Simulation summary

VTi3O8 in Cmmm, +1.2% biaxial strain in the (100) plane | MACE-MPA-0 (machine-learned potential) | energy relative to the unstrained structure: 4.837 meV/atom | average in-plane stress (σ_xx + σ_yy)/2 (tensile > 0): 5.933 GPa
Al4W in Cm | rSCAN | density of states within about 0.4 eV of the Fermi energy: 0.257 states/eV per atom
V3Sc3N8 in P-6 | DFT-PBE | directionally averaged hole effective mass (harmonic mean): 1.270 mₑ
Ni3Pt2Co3 in P-4m2 | DFT (LDA) | average volume per atom: 11.3 Å3/atom
Sc4GaB2N7 in Cm | PET-OMat-S (machine-learned potential) | enthalpy of formation: -1.10 eV atom⁻¹
Al2YScO6 in R32, at 6 GPa | GLLB-SC | theoretical smallest direct gap: 7.092 eV
SnGe in I-4m2, -0.5% biaxial strain in the (110) plane | DFT-PBE | density of states within about 0.2 eV of the Fermi energy: 0.453 states/eV per atom | average Fermi velocity: 12.24 10⁵ m/s | energy relative to the unstrained structure: 0.538 meV/atom | average in-plane stress (σ_xx + σ_yy)/2 (tensile > 0): -0.597 GPa
ZrHfO4 in P21, +3.6% biaxial strain in the (010) plane | DFT-PBEsol | unit-cell parameter a: 5.287 Å | b lattice parameter: 5.032 Å | lattice parameter c: 5.459 Å | ρ: 7.740 g/cm^3 | avg. NN distance r_NN: 2.072 Å | smallest first-neighbour distance of oxygen: 2.032 Å
K3Re2OBr10 in I4/mmm | MACE-MPA-0 (machine-learned potential) | average volume per atom: 33.4 Å3/atom
GaSc3N4 in I4/mmm | PET-MAD-S 1.6 (machine-learned potential) | average volume per atom: 10.9 Å3/atom
La2YAl3O9 in P4/mmm, +1.5% biaxial strain in the (001) plane, other dimensions held | DFT-PBE | conduction-band effective mass: 0.57 mₑ
HfZrV2Si2Ge2 in Pmm2 | DFT-PBEsol | average volume per atom: 15.9 Å3/atom
AlGaSb2 in R3m | HSE06@PBE | theoretical smallest direct gap: 0.891 eV
Ag2BaO2 in I41/amd, +0.5% biaxial strain in the (110) plane | PW91 | energy relative to the unstrained structure: 0.312 meV/atom | average in-plane stress (σ_xx + σ_yy)/2 (tensile > 0): 0.509 GPa
TiSF2 in P4/mmm, on the lattice of HfSF2 | DFT (r2SCAN) | elastic tensor component C44: 35.44 GPa | polycrystalline longitudinal sound velocity: 6.516 km s⁻¹ | polycrystalline transverse sound velocity: 4.202 km s⁻¹ | Debye temperature from elastic wave velocities: 500.6 K
Hf2RuNiSi2 in R-3m, at 6 GPa | DFT (r2SCAN) | theoretical band gap E_g: 0.00 eV